Calculated properties

| Crystal | Space group | Method | Sizes of spin moments (with spin-orbit coupling, Np) [μB] |
|---|---|---|---|
| BaPdNp2S4 | Cmcm | r2SCAN meta-GGA | 3.49 |